- bare Cu(111) surface, reaction AcOH → OAc* + H* (by O-H scission; AcOH = acetic acid), 0.88 nm² cell, gas at 10 Pa: transition-state theory on r2SCAN+rVV10 (remark: this method missed its lab check on sticking probabilities) Arrhenius E$_{a}$ of the reaction from the adsorbed state at 250 °C 0.51 eV, log10 of the prefactor of the reaction from the adsorbed state in s⁻¹ at 250 °C 13.1, log10 of the surface reaction rate constant relative to the adsorbed state, k in s⁻¹, T = 250 °C 8.1, lg(k$_{rev}$/s⁻¹), T = 250 °C 3.1, log10 of the reaction probability at 250 °C -2.3
- corundum (aluminium oxide), F$_{O}$–v$_{Al}$ pair, charge -2, atom: O with 3 Al at 1.76 to 1.84 Å, 2.1 Å from the defect: HSE06 ΔSCF on r2SCAN geometries (remark: such values missed their lab check) O 1s binding energy shift with respect to the pristine bulk -1.69 eV
- amorphous Si$_{3}$N$_{4}$ with surface densities of 4.3 NH$_{2}$ and 4.3 NH per nm², reaction [C2F3O2]* + Ru(tmm)(CO)3 → [C2F3O2]Ru(tmm)(CO)2* + CO (Ru(tmm)(CO)3 = tricarbonyl(trimethylenemethane)ruthenium) at a full inhibitor layer of CF3COOH (bound by CF3COOH + NH2* → C2O2F3* + NH3; 3.4 per nm²), less one molecule per cell,, 1.16 nm² cell: HSE06-D3(BJ)//r2SCAN+rVV10 (remark: not checked against measurements; an unconfirmed saddle; its edge-sharing tetrahedra may be unusually reactive; one patch of a glass that a learned potential made; the slab has a lower form) E$_{TS}$ − E(separated reactants) 1.20 eV, E$_{a}$ from the adsorbed state 1.86 eV
- Si(110), with one H on each top Si atom, butanethiol adsorbed, 1.25 nm² cell: transition-state theory on ωB97M-V//r2SCAN+rVV10 (remark: not checked against measurements) base-10 logarithm of the rate constant for desorption of the intact molecule in s⁻¹ at 150 °C 12.2
- Ga$_{2}$O$_{3}$ (amorphous), Ga atom (bonded to 4 O at 1.83 to 1.89 Å), defect-free, quenched sample 1: LAK on r2SCAN geometries (remark: such values missed their lab check; a learned potential made the glass) C_Q (e²qQ/h) of ⁷¹Ga -7.9 MHz
- interstitial H near the interfaces of HfO$_{2}$ over SiO$_{2}$ on Si(001), 6.5 Å into the Si from interface 1, the upper (001) face of Si against SiO2, bonded to 2 Si at charge +1, bonded to 1 Si at charge -1: HSE06 hybrid DFT (remark: one site in one model) spin-only total magnetic moment of the supercell, charge state -1 0.00 μB, shortest bond length of the H atom, to Si, charge state -1 1.725 Å, IAO atomic charge of H for the defect in charge state -1 -0.25 e
- monoclinic hafnium dioxide, Si$_{Hf}$–v$_{O}$ pair, charge 0, on the O site with 3 Hf at 2.04 to 2.14 Å, atom: O with 1 Si at 1.70 Å and 2 Hf at 2.11 to 2.20 Å, 1.7 Å from the defect: PBEsol ΔSCF on r2SCAN geometries (remark: such values missed their lab check) O 1s core-level shift relative to the same site in the perfect crystal 0.48 eV, O 1s XPS chemical shift vs. the mean of all oxygen sites in the defect-free crystal 0.25 eV
- the reaction MoO(N(CH3)2)* → Mo(N(CH3)2)* + O* on Mo(110): RPBE//rev-vdW-DF2 (remark: no saddle, as the path falls straight to the products) forward barrier on the proposed reaction coordinate, measured from the adsorbed reactant 0.36 eV
- AlHF adsorbed on the Rh (111) facet: rev-vdW-DF2 (remark: a bond is so stretched that an adsorbate may be little more than its pieces) total net Bader charge summed over the adsorbate atoms 1.04 e, ΔΦ (after minus before adsorption) at one adsorbate per 1.01 nm² 0.41 eV, largest harmonic frequency of the adsorbed species 1868 1/cm
- O_i in a-In-Ga-Zn-O (In:Ga:Zn = 1:1:4), at a site where it rests at charge 0 as a peroxide ion, with O bonded to Zn at 1.94 Å, Zn at 2.02 Å, Zn at 2.26 Å, and O bonded to In at 2.11 Å, In at 2.19 Å: HSE06 hybrid DFT (remark: a learned potential made the glass; not checked against measurements, and a related check on crystals missed; a single hole may be bound too weakly; one site in one model) U_eff -1.66 eV
- ordered PbZr$_{0.5}$Ti$_{0.5}$O$_{3}$ (R3m), Hf$_{Pb}$, on the 3a site with 9 O neighbours at a mean 2.77 Å: DD-RSH-CAM (remark: a lower state may be missing; spin-orbit coupling matters here, and is left out; less sure for a partly filled d or f shell) E(2+/1+) - E$_{VBM}$ 3.06 eV, E$_{CBM}$ - E(2+/1+) 1.33 eV
- hydroxylated α-cristobalite SiO$_{2}$(101) (single silanols, 4.9 OH/nm²), O atom (in C6H20HfN3O3Zr; bonded to H and Hf; accepting an H bond from O) of the adsorbed product of the step Hf-O-H* + Zr(NMe2)4 → Hf-O-Zr(NMe2)3* + HNMe2 (earlier: HfCl4 binds at O-H and loses Cl as HCl, then H2O replaces the grafted group's Cl with OH, releasing HCl (three times)), coverage 0.61 per nm²: r2SCAN on r2SCAN+rVV10 geometries (remark: the product may have lower forms) Q$_{Bader}$ of O (ground state) -1.29 e, q$_{Bader}$(O) with the core hole (hole charge included) -0.79 e, number of electrons gained by the adsorbate on core-hole formation from Bader analysis, which overestimates the charge transfer 0.15
- the aqueous cleavage of the Si-O bond of Si(OH)2-O in the ring Si(OH)2O(Si(OH)2O)2 (a cluster model of strained SiO2) by water, 3 further explicit waters, in pure water, associative path: ωB97M-V/SMD//B3LYP-D4 (remark: this method missed its lab check) free energy of activation ΔG$_{act}$ (25 °C, max. rise from reactants or any prior minimum) 86.4 kJ mol⁻¹, decadic logarithm of the Eyring–Polanyi rate per bond in s⁻¹ at 25 °C in neat water -2.3
- the gas-phase dissociation SiCl2(py)⁺ → SiCl2⁺ + pyridine, py: pyridine: ωB97M-V//ωB97X-D3(BJ) (remark: not checked against measurements) dissociation energy at 0 K 3.36 eV
- low-density amorphous InGaZnO$_{4}$ (5.24 g/cm³), O atom (bonded to 2 In and 1 Ga; 2.76 Å from the defect) at an O vacancy (charge 0; the missing O was bonded to 1 In, 1 Ga and 1 Zn; nearest metals Zn at 1.7 Å, In at 1.7 Å, Ga at 2.8 Å, In at 3.1 Å and Ga at 3.3 Å): LAK on r2SCAN geometries (remark: such values missed their lab check; a learned potential made the glass) electric quadrupole coupling constant C_Q of the O-17 nucleus 4.15 MHz
- CH$_{4}$* → CH$_{3}$* + H* on Al-precovered Al/Ni-terminated NiAl(110) (12.8 Al/nm²), 0.94 nm² cell: harmonic transition-state theory on r2SCAN+rVV10//rev-vdW-DF2 (remark: the same calculation in rev-vdW-DF2 missed its lab check on clean surfaces' barriers) log10(k$_{f}$/s⁻¹) at 200 °C -5.2, log10(k$_{f}$/s⁻¹) at 300 °C -2.6, log10(k$_{f}$/s⁻¹) at 400 °C -0.7, log10 of the reactive uptake coefficient per gas-surface collision at T = 300 °C -13.7